| formula | space group | functional | result |
|---|---|---|---|
| ZnCrN2 | Pna21 | r²SCAN | mean Bader charge (Zn) 1.14 e; mean Bader charge (Cr) 1.70 e; mean Bader charge (N) -1.42 e |
| Bi2 Pt1 Sr2 | C2/m, #12 | r²SCAN+rVV10 | mean Bader charge (Sr) 1.36 e; mean Bader charge (Pt) -1.30 e; mean Bader charge (Bi) -0.71 e |
| Au2 Mn1 Pd6 | P-1, #2 | r²SCAN | mean Bader charge (Mn) 1.02 e; mean Bader charge (Pd) -0.10 e; mean Bader charge (Au) -0.22 e |
| Ca4 Ge5 Si2 | P2/m, #10 | r²SCAN | mean Bader charge (Ca) 1.37 e; mean Bader charge (Ge) -0.82 e; mean Bader charge (Si) -0.67 e |